{"compound": "cubic MgMo₂O₄", "space_group": "Fd-3m, no. 227", "method": "r²SCAN+U with independent particles and r²SCAN+U's gap", "V-number": 21.8, "electronic contribution to the relative permittivity at the independent-particle level": 4.57, "optical absorption coefficient α at 589 nm [per μm]": 0.00, "photovoltaic efficiency limit for an absorber thickness of 50 nm [%]": 0.2}
{"compound": "clinopyroxene CaZnGe2O6", "space_group": "C2/c", "method": "r²SCAN with independent particles and HSE06's gap", "V-number": 47.2, "polarization-dependent absorption edge shift [eV]": 0.34, "electronic contribution to the relative permittivity at the independent-particle level": 3.22, "photovoltaic efficiency limit for an absorber thickness of 500 nm [%]": 0.0, "optical absorption coefficient α at 589 nm [per μm]": 0.00}
{"compound": "hexagonal YGaO₃", "space_group": "P6₃cm, no. 185", "method": "r²SCAN with independent particles and HSE06's gap", "V-number": 43.3, "polarization-dependent absorption edge shift [eV]": 0.14, "electronic contribution to the relative permittivity at the independent-particle level": 3.64, "photovoltaic efficiency limit for an absorber thickness of 500 nm [%]": 0.0, "optical absorption coefficient α at 589 nm [per μm]": 0.00}
{"compound": "tetragonal CuBe₂GaSe₄", "space_group": "I-42m, no. 121", "method": "r²SCAN with independent particles and HSE06's gap", "V-number": 11.1, "polarization-dependent absorption edge shift [eV]": 0.36, "electronic contribution to the relative permittivity at the independent-particle level": 6.44}
{"compound": "monoclinic Rb₄V₂O₇", "space_group": "C2/m, no. 12", "method": "r²SCAN+U with independent particles and r²SCAN+U's gap", "V-number": 18.0, "polarization-dependent absorption edge shift [eV]": 0.15, "electronic contribution to the relative permittivity at the independent-particle level": 3.36, "optical absorption coefficient α at 589 nm [per μm]": 0.00, "photovoltaic efficiency limit for an absorber thickness of 30 nm [%]": 0.0}
{"compound": "rhombohedral Y₃VO₆", "space_group": "R-3, no. 148", "method": "r²SCAN with independent particles and HSE06's gap", "V-number": 35.0, "polarization-dependent absorption edge shift [eV]": 0.04, "electronic contribution to the relative permittivity at the independent-particle level": 3.62, "photovoltaic efficiency limit for an absorber thickness of 30 nm [%]": 0.4, "optical absorption coefficient α at 589 nm [per μm]": 0.00}
{"compound": "monoclinic Mg₃Te₂Se", "space_group": "Cc, no. 9", "method": "an independent-particle absorption spectrum (r²SCAN, shifted to G0W0's gap)", "V-number": 19.7, "photon energy at which the absorption coefficient reaches 1 μm⁻¹ [eV]": 4.12, "Δn(ω→0) in the IPA": 0.003, "polarization-dependent absorption edge shift [eV]": 0.12, "zero-frequency IPA refractive index n(0)": 2.12, "electronic contribution to the relative permittivity at the independent-particle level": 4.49}
{"compound": "Ga3AlO6", "space_group": "P-1", "method": "r²SCAN with independent particles and HSE06's gap", "V-number": 49.7, "polarization-dependent absorption edge shift [eV]": 0.71, "electronic contribution to the relative permittivity at the independent-particle level": 3.30, "photovoltaic efficiency limit for an absorber thickness of 500 nm [%]": 0.0, "optical absorption coefficient α at 589 nm [per μm]": 0.00}
{"compound": "trigonal SrGeTeO₆", "space_group": "P312, no. 149", "method": "r²SCAN with independent particles and HSE06's gap", "V-number": 52.3, "polarization-dependent absorption edge shift [eV]": 0.11, "electronic contribution to the relative permittivity at the independent-particle level": 3.15, "photovoltaic efficiency limit for an absorber thickness of 500 nm [%]": 0.0, "optical absorption coefficient α at 589 nm [per μm]": 0.00}
{"compound": "cubic double perovskite Sr₂AlSbO₆", "method": "r²SCAN with independent particles and HSE06's gap", "V-number": 53.4, "polarization-dependent absorption edge shift [eV]": 0.00, "electronic contribution to the relative permittivity at the independent-particle level": 3.46, "photovoltaic efficiency limit for an absorber thickness of 500 nm [%]": 0.0, "optical absorption coefficient α at 589 nm [per μm]": 0.00}
{"compound": "rhombohedral NaInO₂", "space_group": "R-3m, no. 166", "method": "r²SCAN with independent particles and HSE06's gap", "V-number": 32.8, "polarization-dependent absorption edge shift [eV]": 0.05, "electronic contribution to the relative permittivity at the independent-particle level": 3.40, "photovoltaic efficiency limit for an absorber thickness of 500 nm [%]": 0.0, "optical absorption coefficient α at 589 nm [per μm]": 0.00}
{"compound": "MgHgO2", "space_group": "R-3m", "method": "r²SCAN with independent particles and HSE06's gap", "V-number": 18.6, "polarization-dependent absorption edge shift [eV]": 0.13, "electronic contribution to the relative permittivity at the independent-particle level": 4.74, "photovoltaic efficiency limit for an absorber thickness of 500 nm [%]": 0.1, "optical absorption coefficient α at 589 nm [per μm]": 0.00}
{"compound": "monoclinic ordered BeTe₀.₆Se₀.₄", "space_group": "C2, no. 5", "method": "r²SCAN with independent particles and HSE06's gap", "V-number": 17.6, "polarization-dependent absorption edge shift [eV]": 0.28, "electronic contribution to the relative permittivity at the independent-particle level": 6.40, "photovoltaic efficiency limit for an absorber thickness of 500 nm [%]": 0.2, "optical absorption coefficient α at 589 nm [per μm]": 0.00}
{"compound": "monoclinic SiTeS", "space_group": "P2₁/c, no. 14", "method": "r²SCAN+rVV10 with independent particles and HSE06's gap", "V-number": 8.8, "polarization-dependent absorption edge shift [eV]": 0.23, "electronic contribution to the relative permittivity at the independent-particle level": 6.10, "photovoltaic efficiency limit for an absorber thickness of 500 nm [%]": 6.5, "optical absorption coefficient α at 589 nm [per μm]": 0.00}
{"compound": "Ba2Lu2O5", "space_group": "Ima2", "method": "r²SCAN with independent particles and HSE06's gap", "V-number": 38.2, "polarization-dependent absorption edge shift [eV]": 0.91, "electronic contribution to the relative permittivity at the independent-particle level": 3.61, "photovoltaic efficiency limit for an absorber thickness of 500 nm [%]": 0.0, "optical absorption coefficient α at 589 nm [per μm]": 0.00}
{"compound": "triclinic CsRe₃O₆F₁₀", "space_group": "P-1, no. 2", "method": "r²SCAN with independent particles and HSE06's gap", "V-number": 32.1, "polarization-dependent absorption edge shift [eV]": 0.28, "electronic contribution to the relative permittivity at the independent-particle level": 2.93, "photovoltaic efficiency limit for an absorber thickness of 500 nm [%]": 0.0, "optical absorption coefficient α at 589 nm [per μm]": 0.00}